Relaxed structures from a DFT study of an adlayer of EtCp on Al-terminated Ni2Al3(10-11)

They can include metastable forms and reference structures, such as a clean host or a free molecule. Learned potentials proposed many of the starting structures, and made any amorphous part.

A slab (Al60C35H45Ni30), relaxed in rev-vdW-DF2 with the first 50 atoms held:
170
Lattice="11.7163 0 0 -5.5533 10.3166 0 0 0 30" pbc="T T F"
Al 5.361 1.13 6
Al 1.908 3.193 6
Al -1.546 5.256 6
Al 6.716 7.32 6
Al 3.262 9.383 6
Al 2.685 0.572 6.107
Al 8.154 1.882 6.054
Al -0.769 2.635 6.107
Al 4.7 3.946 6.054
Al 7.493 4.698 6.107
Al 1.246 6.009 6.054
Al 4.039 6.762 6.107
Al -2.208 8.072 6.054
Al 0.585 8.825 6.107
Al 6.055 10.136 6.054
Ni 9.837 0.777 7.418
Ni 6.383 2.841 7.418
Ni 2.929 4.904 7.418
Ni -0.524 6.967 7.418
Ni -3.978 9.031 7.418
Ni 7.162 0.221 7.528
Ni 3.708 2.284 7.528
Ni 0.254 4.348 7.528
Ni -3.2 6.411 7.528
Ni 5.063 8.474 7.528
Al 2.598 0.427 8.839
Al -0.856 2.49 8.839
Al 7.407 4.553 8.839
Al 3.953 6.617 8.839
Al 0.499 8.68 8.839
Al 5.391 1.179 8.892
Al 8.184 1.932 8.946
Al 1.937 3.243 8.892
Al 4.73 3.995 8.946
Al -1.517 5.306 8.892
Al 1.276 6.059 8.946
Al 6.746 7.369 8.892
Al -2.178 8.122 8.946
Al 3.292 9.433 8.892
Al 6.085 10.185 8.946
Ni 7.074 0.074 10.257
Ni 3.62 2.138 10.257
Ni 0.166 4.201 10.257
Ni -3.287 6.264 10.257
Ni 4.975 8.328 10.257
Ni 0.945 1.582 10.366
Ni 9.207 3.645 10.366
Ni 5.753 5.708 10.366
Ni 2.299 7.771 10.366
Ni -1.155 9.835 10.366
Al 8.115 1.811 11.637
Al 4.661 3.875 11.637
Al 1.208 5.938 11.637
Al -2.247 8.002 11.637
Al 6.016 10.065 11.637
Al 5.431 1.244 11.709
Al 1.977 3.308 11.709
Al -1.477 5.371 11.709
Al 6.785 7.434 11.709
Al 3.331 9.498 11.709
Al 2.641 0.504 11.78
Al -0.813 2.567 11.78
Al 7.449 4.63 11.779
Al 3.995 6.694 11.78
Al 0.542 8.757 11.78
Ni 9.895 0.859 13.196
Ni 0.813 1.384 13.236
Ni 6.441 2.923 13.196
Ni 9.076 3.448 13.236
Ni 2.987 4.986 13.196
Ni 5.622 5.511 13.236
Ni -0.466 7.05 13.195
Ni 2.168 7.574 13.236
Ni -3.921 9.113 13.196
Ni -1.286 9.637 13.236
Al 5.344 1.112 14.354
Al 7.985 1.582 14.42
Al 1.888 3.176 14.355
Al 4.531 3.644 14.419
Al -1.563 5.239 14.354
Al 1.078 5.709 14.421
Al 6.697 7.303 14.355
Al -2.377 7.771 14.419
Al 3.243 9.366 14.355
Al 5.885 9.834 14.42
Al 2.599 0.504 14.682
Al -0.858 2.565 14.684
Al 7.407 4.631 14.682
Al 3.951 6.692 14.683
Al 0.497 8.755 14.684
C 2.668 0.234 16.712
H 0.133 1.69 16.659
C -0.798 2.287 16.714
H 8.415 3.775 16.657
C 7.481 4.365 16.712
H 4.944 5.822 16.659
C 4.012 6.416 16.713
H 1.493 7.888 16.659
C 0.561 8.481 16.714
H -1.951 9.96 16.657
H 9.505 0.543 17.098
H 6.076 2.616 17.101
H 2.602 4.67 17.095
H -0.847 6.734 17.098
H -4.292 8.803 17.098
H 7.015 0.149 17.345
H 3.567 2.221 17.341
H 0.109 4.268 17.347
H -3.338 6.354 17.337
H 4.915 8.4 17.347
C 9.814 1.557 17.364
C 6.382 3.631 17.365
C 2.909 5.684 17.362
C -0.541 7.748 17.364
C -3.986 9.818 17.363
C 2.81 1.457 17.514
C -0.651 3.507 17.52
C 7.621 5.589 17.512
C 4.156 7.637 17.519
C 0.704 9.702 17.518
C 1.113 0.217 18.453
C 1.876 1.445 18.521
C 9.365 2.271 18.458
C -1.583 3.496 18.527
C 5.926 4.349 18.454
C 6.688 5.578 18.519
C 2.456 6.398 18.454
C 3.222 7.624 18.525
C -0.994 8.463 18.456
C -0.229 9.69 18.525
H 7.331 1.829 18.961
H 3.89 3.912 18.952
H 0.422 5.957 18.955
H -3.028 8.023 18.957
H 5.24 10.095 18.951
H 5.17 0.163 19.26
H 1.721 2.236 19.255
H -1.734 4.286 19.263
H 6.532 6.37 19.252
H 3.068 8.414 19.261
C 8.322 1.826 19.447
C 4.88 3.903 19.44
C 1.412 5.95 19.441
C -2.038 8.015 19.443
C 6.23 10.086 19.438
H 8.516 0.77 19.713
H 5.07 2.846 19.702
H 1.604 4.893 19.703
H -1.846 6.958 19.704
H 6.42 9.028 19.698
H -0.281 1.651 20.478
H 7.973 3.714 20.475
H 4.532 5.787 20.476
H 1.063 7.833 20.478
H -2.386 9.899 20.479
C -0.009 0.61 20.712
C 8.246 2.675 20.715
C 4.804 4.747 20.711
C 1.336 6.793 20.713
C -2.113 8.859 20.715
H 0.952 0.621 21.247
H 9.209 2.69 21.248
H 5.766 4.76 21.246
H 2.299 6.806 21.246
H -1.151 8.871 21.249
H 10.945 0.209 21.396
H 7.486 2.278 21.403
H 4.042 4.348 21.396
H 0.575 6.393 21.399
H -2.875 8.46 21.4
